{"formula": "N vacancy with added F near the interface of h-BN on monolayer WSe2", "case": "1.9 Å into the h-BN from interface 1", "xc": "r2SCAN+rVV10", "remark": "one site in one model; includes a wider rearrangement of the stack; not checked against measurements", "binding energy Eb referenced to an isolated F atom, positive for a bound state, with the defect charge unchanged at +1 [eV]": 4.11}
{"formula": "V_O + F near the Al2O3/GaN(0001) interface", "case": "1.1 Å inside the a-Al2O3 layer, measured from interface 2 with the N-face (000-1) of GaN", "xc": "HISS", "remark": "one site in one model; not checked against measurements", "binding energy Eb referenced to an isolated F atom, positive for a bound state, with the defect charge unchanged at +1 [eV]": 7.24}
{"formula": "a Si dangling bond (backed by three N) with added F near the interface of Si3N4 on GaN(1-100)", "case": "4.5 Å into the amorphous Si3N4 from interface 1", "xc": "r2SCAN", "remark": "one site in one model; the site was built around H, so may be tight; a lower structure may be missing; not checked against measurements", "binding energy Eb referenced to an isolated F atom, positive for a bound state, with the defect charge unchanged at 0 [eV]": 6.27, "Eb vs. free F atom (EF = EV of GaN, positive when bound) [eV]": 3.80, "energy gain on capture of a neutral F atom from vacuum (Fermi level at the centre of the GaN gap, positive if exothermic) [eV]": 4.98, "binding energy with respect to free atomic fluorine for a Fermi level at the GaN conduction-band edge (positive means favourable) [eV]": 6.16}
{"formula": "As vacancy plus F close to the interface between Al2O3 and the cation-terminated (001) face of In0.5Ga0.5As", "case": "depth 2.0 Å in In0.5Ga0.5As from interface 1, upper cation-terminated In0.5Ga0.5As(001)/Al2O3 interface", "xc": "HISS", "remark": "one site in one model; includes a wider rearrangement of the stack; its depth differs with its charge; not checked against measurements", "binding energy Eb referenced to an isolated F atom, positive for a bound state, with the defect charge unchanged at +1 [eV]": 4.13}
{"formula": "an O vacancy with added F near the interface of amorphous Al2O3 on amorphous SiO2", "case": "0.5 Å into the amorphous Al2O3 from interface 2", "xc": "HSE06", "remark": "one site in one model; not checked against measurements", "binding energy Eb referenced to an isolated F atom, positive for a bound state, with the defect charge unchanged at 0 [eV]": 4.92, "Eb(F) at EF = EC of a-Al2O3 (vs. free F atom, Eb > 0 means bound) [eV]": 6.33}
{"formula": "F-decorated V_N near the interface between SiO2 and the polar GaN surfaces", "case": "depth 3.9 Å in the GaN, Ga-polar (0001) face against SiO2, interface 1", "xc": "r2SCAN", "remark": "one site in one model; not checked against measurements", "binding energy Eb referenced to an isolated F atom, positive for a bound state, with the defect charge unchanged at +2 [eV]": 6.46, "binding energy Eb referenced to an isolated F atom, positive for a bound state, with the defect charge unchanged at +1 [eV]": 4.31, "binding energy Eb referenced to an isolated F atom, positive for a bound state, with the defect charge unchanged at 0 [eV]": 4.78, "Eb vs. free F atom (EF = EV of GaN, positive when bound) [eV]": 6.42, "energy gain on capture of a neutral F atom from vacuum (Fermi level at the centre of the GaN gap, positive if exothermic) [eV]": 5.24, "binding energy with respect to free atomic fluorine for a Fermi level at the GaN conduction-band edge (positive means favourable) [eV]": 4.78}